Computed values

1. a-InGaZnO4 obtained at a quenching rate of 3 K ps⁻¹, Zn atom (bonded to 4 O; to 5 O without the defect; 2.54 Å from the defect) at interstitial H (charge -1; as a hydroxyl; nearest metals Ga at 2.3 Å, Zn at 2.5 Å, Zn at 2.6 Å, In at 3.0 Å and Zn at 3.1 Å): r2SCAN (remark: such values missed their lab check; a learned potential made the glass; it may ionize in a larger cell; metals trap two of the electrons, and in HSE06 such forms are almost never as stable as charge +1) C_Q(⁶⁷Zn) -35.3 MHz, EFG tensor asymmetry 0.28